Calculated properties

DFT-PBEsol gives ZnSiO3 (zinc metasilicate) [R3c, rhombohedral] an extinction coefficient k at 193 nm of 0.288, an isotropically averaged refractive index n(λ → ∞) of 2.006 and a birefringence n_∥ − n_⊥ relative to the optic axis of -0.024. In experiments on ZnSiO3 (amorphous), the refractive index is 1.65 (at 589 nm).
DFT-PBEsol predicts that ZnCN2 (zinc cyanamide) [R-3m, rhombohedral] has an extinction coefficient k at 193 nm of 1.315 and an isotropically averaged refractive index n(λ → ∞) of 2.230.
DFT-PBEsol predicts that NaCl-type magnesium telluride (remark: doubtful: two programs disagree under PBEsol) has an extinction coefficient k at 193 nm of 2.713.
DFT-r2SCAN predicts that strontium calcium titanium oxide (SrCaTi2O6) [P4/mmm, tetragonal] (2/2 SL) (remark: doubtful: two programs disagree under PBEsol) has an extinction coefficient k at 193 nm of 0.822.